{"formula": "ScFe4Al8", "sg": "I4/mmm, No. 139", "case": "Ni_Fe, 1 out of 8", "xc": "GAM", "density of states within about 0.4 eV of the Fermi energy [states/eV per atom]": 0.569, "electron spin polarization in an energy window around EF [%]": -35.57, "total spin magnetic moment of the cell [Bohr magnetons]": 11.54, "maximum local spin moment [Bohr magnetons]": 2.037}
{"formula": "PdAl2", "sg": "Fm-3m, No. 225", "case": "Zr_Al, 1 out of 16", "xc": "r2SCAN-L", "density of states within about 0.4 eV of the Fermi energy [states/eV per atom]": 0.446}
{"formula": "Ba2AgZn3", "sg": "Fmmm", "case": "Cd substituting for Ag, 1 in 4", "xc": "r2SCAN+SOC", "density of states within about 0.4 eV of the Fermi energy [states/eV per atom]": 0.708}
{"formula": "BiRu2AlO6", "sg": "R3, No. 146", "case": "Ge_Al, 1 out of 4", "xc": "GGA-PBEsol", "density of states within about 0.4 eV of the Fermi energy [states/eV per atom]": 0.545, "electron spin polarization in an energy window around EF [%]": -39.50, "total spin magnetic moment of the cell [Bohr magnetons]": 6.954, "maximum local spin moment [Bohr magnetons]": 0.698}
{"formula": "YScPt4Al2", "sg": "P-6m2", "case": "neutral Al-on-Y antisite, 32-atom cell", "xc": "r²SCAN", "density of states within about 0.4 eV of the Fermi energy [states/eV per atom]": 0.435}
{"formula": "NiCu3O6", "sg": "Cmmm, No. 65", "case": "H_O (4-fold site), 1 out of 18", "xc": "GGA-PBEsol", "density of states within about 0.4 eV of the Fermi energy [states/eV per atom]": 0.661, "electron spin polarization in an energy window around EF [%]": -1.53, "total spin magnetic moment of the cell [Bohr magnetons]": 0.921, "maximum local spin moment [Bohr magnetons]": 0.248}
{"formula": "Co6Ge2Si", "sg": "P-62m, No. 189", "xc": "GGA-PBEsol", "density of states within about 0.4 eV of the Fermi energy [states/eV per atom]": 1.261, "electron spin polarization in an energy window around EF [%]": -50.46, "maximum local spin moment [Bohr magnetons]": 0.938}
{"formula": "MnCo5Ga6", "sg": "Immm, No. 71", "xc": "GGA-PBEsol", "density of states within about 0.4 eV of the Fermi energy [states/eV per atom]": 0.638, "electron spin polarization in an energy window around EF [%]": -28.52, "maximum local spin moment [Bohr magnetons]": 1.594}